amorphous In-Ga oxide (In:Ga = 1:5), Ga atom (bonded to 4 O; 3.65 Å from the defect) at an O vacancy (charge 0; the missing O was bonded to 3 Ga; nearest metals Ga at 1.5 Å, Ga at 1.7 Å, Ga at 1.9 Å, Ga at 3.6 Å and Ga at 3.6 Å); LAK on r2SCAN geometries (remark: such values missed their lab check; a learned potential made the glass); gallium-71 quadrupolar coupling C_Q: 18.4 MHz